| compound | space group | system | method | remark | enthalpy of formation [eV atom⁻¹] |
|---|---|---|---|---|---|
| AuInNi | P3m1 | - | GGA-PBEsol | - | -0.08 |
| Hf₂N₄NbZr | P2/m | - | GGA-PBE | - | -1.59 |
| In₄SSeTe₂ | P3m1 | - | PBE+D3(BJ) | - | -0.37 |
| AlBN₂ | Amm2 | - | r2SCAN+rVV10 | doubtful: it includes the strain energy of another functional's geometry | -0.92 |
| Br₂MgP₂Y₂ | R3m | - | TPSS | doubtful: it includes the strain energy of another functional's geometry | -1.35 |
| Nb₃Ta | Fm-3m | - | PET-OMat-S (machine-learned potential) | - | 0.00 |
| CoMn | R-3m | - | PET-OMat-S (machine-learned potential) | - | 0.06 |
| MgSnP2 | P3m1 | - | PBE+D3 | doubtful: it includes the strain energy of another functional's geometry | -0.57 |
| Fe2Co7Ni | P3m1 | - | GGA-PBEsol | doubtful: it includes the strain energy of another functional's geometry | 0.05 |
| O₈Si₃Zr | Cm | - | SevenNet-l3i5 (machine-learned potential) | - | -2.55 |
| Pt3PdGe2Si2 | Pm | - | SevenNet-0 (machine-learned potential) | - | -0.59 |
| Au₂Ca₃Hg₂Sr₃ | Amm2 | - | PBE+D3 | doubtful: it includes the strain energy of another functional's geometry | -0.54 |
| luzonite-type Ga₃InN₄ | - | - | LDA | doubtful: it includes the strain energy of another functional's geometry | -0.54 |
| Al₂Cu₅Pt | R-3m | - | r²SCAN | - | -0.30 |
| chalcopyrite CuGaS₂ | - | started as Cc | revPBE+D3(BJ) | - | -0.71 |
| AsGaInP | P3m1 | - | PET-MAD-S 1.6 (machine-learned potential) | - | -0.36 |